Calculated properties

[r2SCAN with HSE06 band edges] Ir3Hf/amorphous ZrO2 gate stack (remark: a learned potential made the glass; doubtful): Φ_Bp = 3.47 eV
[r2SCAN+rVV10 with HSE06 band edges] orthorhombic Zr2Se(010) contact to trigonal MgI2(0001) (remark: this method failed a lab check: a barrier's change between two metals on one substrate): Φ_Bp = 3.84 eV
[r2SCAN with hybrid band edges] amorphous ZrO1.22N0.52/GaN insulator-semiconductor interface (remark: a learned potential made the glass): valence band discontinuity ΔE_v (positive if higher in GaN) = -0.0180 eV
[r2SCAN with HSE06 band edges] Pd3Ta on amorphous HfO2 (remark: a learned potential made the glass; doubtful): Φ_Bp = 3.44 eV
[r2SCAN with hybrid band edges] amorphous Hf0.8La0.2O1.38N0.35/GaN insulator-semiconductor interface (remark: a learned potential made the glass): valence band discontinuity ΔE_v (positive if higher in GaN) = 0.0220 eV
[r2SCAN with hybrid band edges] amorphous BYO3 on GaN (remark: a learned potential made the glass): valence band discontinuity ΔE_v (positive if higher in GaN) = 1.34 eV
[r2SCAN with HSE06 band edges] Pd3Hf/amorphous ZrO2 gate stack (remark: a learned potential made the glass; doubtful): Φ_Bp = 3.63 eV
[r2SCAN with HSE06 band edges] Y/amorphous HfO2 gate stack (remark: a learned potential made the glass; doubtful): Φ_Bp = 4.56 eV
[r2SCAN with HSE06 band edges] Pb on amorphous Al2O3 (remark: a learned potential made the glass; doubtful): Φ_Bp = 4.21 eV
[r2SCAN with HSE06 band edges] Be/amorphous ZrO2 gate stack (remark: a learned potential made the glass; doubtful): Φ_Bp = 4.20 eV
[r2SCAN with HSE06 band edges] CdTa on amorphous HfO2 (remark: a learned potential made the glass; doubtful): Φ_Bp = 4.20 eV
[r2SCAN with HSE06 band edges] Sr3Ir/amorphous HfO2 gate stack (remark: a learned potential made the glass; doubtful): Φ_Bp = 4.61 eV
[r2SCAN+rVV10 with HSE06 band edges] Bi2Se3 monolayer in contact with RuO2(110) (remark: this method failed a lab check: a barrier's change between two contacts, against spectra): Φ_Bp = 0.982 eV
[r2SCAN with HSE06 band edges] AlTa/amorphous SiO2 gate stack (remark: a learned potential made the glass; doubtful): Φ_Bp = 5.23 eV
[r2SCAN+rVV10 with HSE06 band edges] hexagonal Ti5Si3(0001) contact to cubic PbSe(111) (remark: this method failed a lab check: a barrier's change between two metals on one substrate): Φ_Bp = 0.794 eV
[r2SCAN with HSE06 band edges] PbW/amorphous Al2O3 gate stack (remark: a learned potential made the glass; doubtful): Φ_Bp = 4.22 eV
[r2SCAN+rVV10 with HSE06 band edges] monolayer PbI2 on In(101) (remark: this method failed a lab check: a barrier's change between two contacts, against spectra): Φ_Bp = 2.84 eV
[r2SCAN with HSE06 band edges] PbPt/amorphous ZrO2 gate stack (remark: a learned potential made the glass; doubtful): Φ_Bp = 3.67 eV
[r2SCAN with hybrid band edges] amorphous Nb2O5/GaN insulator-semiconductor interface (remark: a learned potential made the glass): valence band discontinuity ΔE_v (positive if higher in GaN) = 1.39 eV
[r2SCAN with hybrid band edges] amorphous Sr2Ta2O7 on GaN (remark: a learned potential made the glass): valence band discontinuity ΔE_v (positive if higher in GaN) = 1.30 eV
[r2SCAN with hybrid band edges] amorphous Al0.8Nd0.2O1.5/GaN insulator-semiconductor interface (remark: a learned potential made the glass; 4f levels left out): valence band discontinuity ΔE_v (positive if higher in GaN) = 1.44 eV
[r2SCAN with hybrid band edges] amorphous Al2Ca2O5/GaN insulator-semiconductor interface (remark: a learned potential made the glass): valence band discontinuity ΔE_v (positive if higher in GaN) = 1.34 eV
[r2SCAN with HSE06 band edges] Mg3Au/amorphous HfO2 gate stack (remark: a learned potential made the glass; doubtful): Φ_Bp = 4.51 eV
[r2SCAN with HSE06 band edges] Mg3Ca on amorphous HfSiO4 (remark: a learned potential made the glass; doubtful): Φ_Bp = 5.16 eV